{"compound": "La3GaO", "space_group": "P4/mmm", "system": "neutral H interstitial, 25-atom cell", "method": "r2SCAN", "maximum change in position of a host atom [Å]": 0.113}
{"compound": "SrRhO6At", "space_group": "P312", "system": "neutral At interstitial, 27-atom cell", "method": "r2SCAN", "maximum change in position of a host atom [Å]": 0.603}
{"compound": "monoclinic Hg₂Zn₃Te₅ (mercury zinc telluride)", "space_group": "Cm", "system": "neutral Te self-interstitial, 30-site supercell", "method": "r2SCAN", "maximum change in position of a host atom [Å]": 1.482}
{"compound": "triclinic TlMo₂O₂Cl₇", "space_group": "P1̄", "system": "neutral Mo self-interstitial, 24-site supercell", "method": "PBEsol", "maximum change in position of a host atom [Å]": 0.916}
{"compound": "CdAl4P4Se", "space_group": "R3m", "system": "neutral Al interstitial, 40-atom cell", "method": "r2SCAN", "maximum change in position of a host atom [Å]": 0.278}
{"compound": "monoclinic NbW₅Mo₂ intermetallic", "space_group": "C2/m", "system": "neutral H interstitial, 24-site supercell", "method": "r2SCAN", "maximum change in position of a host atom [Å]": 0.061}
{"compound": "hexagonal HfWRuC (hafnium tungsten ruthenium carbide)", "space_group": "P6̄m2", "system": "neutral H interstitial, 32-site supercell", "method": "r2SCAN", "maximum change in position of a host atom [Å]": 0.115}
{"compound": "monoclinic iron oxybromide", "space_group": "P2/c", "system": "neutral Br self-interstitial, 24-site supercell", "method": "rVV10", "remark": "doubtful: the cell, or its vacuum, may be too small for this result", "maximum change in position of a host atom [Å]": 1.173}
{"compound": "orthorhombic Sr₅Tl₃ intermetallic", "space_group": "Fmmm", "system": "neutral H interstitial, 32-site supercell", "method": "r2SCAN", "maximum change in position of a host atom [Å]": 0.210}
{"compound": "orthorhombic La₂Ir₃CuAl₄ intermetallic", "space_group": "C222", "system": "neutral Al self-interstitial, 30-site supercell", "method": "r2SCAN", "maximum change in position of a host atom [Å]": 1.870}
{"compound": "tetragonal YZnGa₂ intermetallic", "space_group": "P4/mmm", "system": "neutral Y self-interstitial, 32-site supercell", "method": "r2SCAN", "maximum change in position of a host atom [Å]": 0.902}
{"compound": "tetragonal Fe₄Pt₃Pd intermetallic", "space_group": "P4/mmm", "system": "neutral H interstitial, 32-site supercell", "method": "r2SCAN", "maximum change in position of a host atom [Å]": 0.040}
{"compound": "monoclinic Ta₃W₃Mo intermetallic", "space_group": "Cm", "system": "neutral Mo vacancy defect, 28-site supercell", "method": "r2SCAN", "maximum change in position of a host atom [Å]": 0.083}
{"compound": "trigonal CsSrSbBr₆", "space_group": "P312", "system": "neutral Br vacancy defect, 27-site supercell", "method": "r2SCAN", "maximum change in position of a host atom [Å]": 0.761}
{"compound": "rhombohedral Pb₂Sn₂SeTe₃", "space_group": "R3̄m", "system": "neutral H interstitial, 32-site supercell", "method": "r2SCAN", "maximum change in position of a host atom [Å]": 0.411}
{"compound": "orthorhombic Sr₂Au₃Bi intermetallic", "space_group": "Fmmm", "system": "neutral Au self-interstitial, 36-site supercell", "method": "r2SCAN", "maximum change in position of a host atom [Å]": 0.452}
{"compound": "monoclinic In₇GaTe₈ (indium gallium telluride)", "space_group": "C2", "system": "neutral Ga self-interstitial, 32-site supercell", "method": "PBEsol", "maximum change in position of a host atom [Å]": 1.127}
{"compound": "GdPd2O4", "space_group": "I41/a", "system": "neutral B interstitial, 28-atom cell", "method": "PBEsol", "maximum change in position of a host atom [Å]": 0.571}
{"compound": "triclinic Pd₅Bi₂ intermetallic", "space_group": "P1̄", "system": "neutral Pd self-interstitial, 28-site supercell", "method": "r2SCAN", "maximum change in position of a host atom [Å]": 0.374}
{"compound": "ceria (cerium dioxide)", "space_group": "Fm3̄m", "system": "neutral Ce self-interstitial, 24-site supercell", "method": "PBEsol", "maximum change in position of a host atom [Å]": 0.152}
{"compound": "Sr2LuBiO6", "space_group": "C2/m", "system": "neutral Sr interstitial, 30-atom cell", "method": "r2SCAN", "maximum change in position of a host atom [Å]": 1.233}
{"compound": "orthorhombic TiTaW₁₄ intermetallic", "space_group": "Cmmm", "system": "neutral He interstitial, 32-site supercell", "method": "r2SCAN", "maximum change in position of a host atom [Å]": 0.171}
{"compound": "tetragonal V₈Zn intermetallic", "space_group": "I4/mmm", "system": "neutral B interstitial, 27-site supercell", "method": "r2SCAN", "maximum change in position of a host atom [Å]": 0.439}
{"compound": "orthorhombic HfGeSi₂O₈", "space_group": "Immm", "system": "neutral O vacancy defect (next to 2 Si), 36-site supercell", "method": "HSE06", "maximum change in position of a host atom [Å]": 0.507}